{"compound": "Mo", "space_group": "Im-3m", "system": "pair of substitutional tantalum (replacing molybdenum) and interstitial hydrogen atoms, 108-site cell, d_pair = 1.90 Å, 2 host neighbors in common, CN(H–Mo) = 3", "method": "RPBE on rescaled r2SCAN geometries", "remark": "not checked against measurements", "binding energy (positive for attraction) [eV]": 0.034}
{"compound": "Ru", "space_group": "P63/mmc", "system": "Mo-O pair (Mo on Ru's site and interstitial O), 96-site supercell, 3.12 Å apart, sharing 2 host neighbours, O beside 4 Ru", "method": "PBEsol on rescaled r2SCAN geometries", "remark": "not checked against measurements", "binding energy (positive for attraction) [eV]": -0.023}